Computed values

HfTe₃ in P2₁/m, Ta_{Hf}, 1 in 8
functional: MACE-MPA-0 (machine-learned potential)
remark: doubtful: it includes the strain energy of another functional's geometry
substitutional energy: 1.53 eV

Cr₃Mn₃O₈ in C2/m
functional: r2SCAN+rVV10
remark: not the ground state
max. atomic spin moment ms: 4.131 μB

TiPd2In in P63/mmc, (10-10) surface, 3.8 Å film
functional: DFT-PBEsol
vacuum work function: 4.58 eV

Fe₄Mn₃Ni₄Pd₃ in P4mm
functional: DFT-r2SCAN
incompressibility: 156 GPa

PdAuAgCu in P4mm, (110) surface, 6.1 Å film
functional: DFT-r2SCAN
avg. NN distance rNN: 2.628 angstrom
slab thickness d between the centres of the outermost atoms: 4.203 angstrom
shortest interatomic contact: 2.523 angstrom

Ba₂S₆SnTe in Pmn2₁
functional: mBEEF
hole effective mass mh* harmonically averaged over directions: 0.910 m_0
median optical transition energy E_med: 4.473 eV

C₃Mo₂Nb₂ in C2/m, Ti_{Nb}, 1 in 8
functional: DFT-PBEsol
density of states within about 0.4 eV of the Fermi energy: 0.404 states/eV per atom

FeInZr₂, (110) surface slab, about 9 Å thick (on the ordered crystal's own axes)
functional: DFT-r2SCAN
total magnetic moment per atom: 0.14 μ_B/atom

CMo₂Si in P-6m2, Hᵢ⁰, 36-atom cell, from the pure elements
functional: r2SCAN+SOC
energy of formation: 0.26 eV

Cd₂InLiTe₄ in I-42m, Mg_{In}, 1 in 4
functional: PET-OMat-S (machine-learned potential)
substitutional energy: -0.45 eV

AgGdSi in P-62m
functional: MACE-MPA-0 (machine-learned potential)
G_Hill: 49.86 GPa
modulus of elasticity (Hill average): 124.3 GPa
elastic constant C11: 133.9 GPa
elastic constant C12: 45.36 GPa
elastic constant C13: 58.55 GPa
elastic constant C33: 144.4 GPa

AlO₅SrV in C2/c, v_{O}⁰ (3-fold site), 32-atom cell
functional: DFT-PBEsol
theoretical energy gap between occupied and unoccupied states: 0.131 eV

CuMg₃Sc₄ in P4/mmm, Li_{Mg} (13-fold site), 1 in 12
functional: HSE12
density of states within about 0.4 eV of the Fermi energy: 0.535 states/eV per atom

CaCdP₂Sr in Cmc2₁
functional: DFT-PBEsol
incompressibility: 51 GPa

MgIn2 in Cm, (010) surface, 10.0 Å film
functional: DFT-r2SCAN
remark: doubtful
density of states within about 0.2 eV of the Fermi energy: 0.386 states/eV per atom

Ga₅MnZr in P4/mmm, Ta_{Zr}, 1 in 4
functional: DFT-PBEsol
remark: doubtful
density of states within about 0.4 eV of the Fermi energy: 0.483 states/eV per atom
spin polarization near EF: -3.41 %
total spin moment per cell: 0.758 μB
max. atomic spin moment ms: 1.491 μB

CsHgRbSn in Amm2, V_{Cs}⁰, 32-atom cell
functional: SOGGA
remark: doubtful: the moment doesn't fit the electron count, so bands are partly filled on this k-mesh
total spin moment per cell: 0.745 μB
max. atomic spin moment ms: 0.052 μB

Hf4CuP in P4/mcc, (101) surface, 6.0 Å film
functional: BEEF-vdW
vacuum work function: 3.79 eV

BaPt₃ in C2/m, Hf_{Ba} (20-fold site), 1 in 9
functional: DFT-r2SCAN
lattice parameter along the a axis: 9.567 angstrom
lattice parameter b: 5.518 angstrom
lattice parameter c: 9.677 angstrom
mean distance between the dopant and its 20 nearest neighbours: 3.376 angstrom
relative change in volume per atom: -1.246 %

Ga₄LaTi₂ in I4/mmm, (100)-oriented surface, 3.4 Å film
functional: DFT-HSE06
density of states within about 0.2 eV of the Fermi energy: 1.227 states/eV per atom

Mo₂PtTi₃ in P4/mmm, (110)-oriented surface, 4.4 Å film
functional: HISS
theoretical band-gap energy: 0.00 eV

GeMgO₈Si₂Zn in Cm
functional: DFT-PBEsol
effective mass of electrons: 0.38 m_0

C₄Ti₂VW in P-1, Zr_{W}, 1 in 4
functional: DFT-PBEsol
density of states within about 0.4 eV of the Fermi energy: 0.375 states/eV per atom

N₅Nb₂Zr₃ in C2/m, (100)-oriented surface, 13.8 Å film
functional: HSE12
density of states within about 0.2 eV of the Fermi energy: 0.270 states/eV per atom

Mn₃Nb₂Pt in R-3m, Mn_{Pt}⁰, 24-atom cell
functional: PBEsol+DMFT
largest paramagnetic-state d-shell local moment at long times: 0.896 μB
maximum equal-time d-shell moment: 2.209 μB

Cd₂Te₃Zn in C2
functional: DFT-HSE06
V/N: 33.1 Å^3/atom

CuFeO₃ in R-3, (0001)-oriented surface, 4.5 Å film
functional: DFT-PBEsol
remark: not the ground state
total magnetic moment per atom: 0.59 μ_B/atom

NiAlP in F-43m, (110) surface, 3.8 Å film
functional: DFT (LDA)
density of states within about 0.2 eV of the Fermi energy: 0.309 states/eV per atom

CdMg₂Te₄Zn in I-42m, V_{Cd}⁰, 32-atom cell
functional: r2SCAN+rVV10
remark: doubtful: the moment doesn't fit the electron count, so bands are partly filled on this k-mesh
total spin moment per cell: 1.711 μB
max. atomic spin moment ms: 0.256 μB

BaCo2Ga5 in Immm, (010) surface, 6.9 Å film
functional: DFT-r2SCAN
specific surface energy: 1.08 J/m2

AlB2-type ZrB2 in P6/mmm, Rh substituting for Zr, 1 in 8
functional: DFT-HSE06
substitutional energy: 4.50 eV

Al₃In₂Sb₅ in Imm2, (100)-oriented surface, 8.9 Å film
functional: rev-vdW-DF2
E_vac − E_CBM: 4.09 eV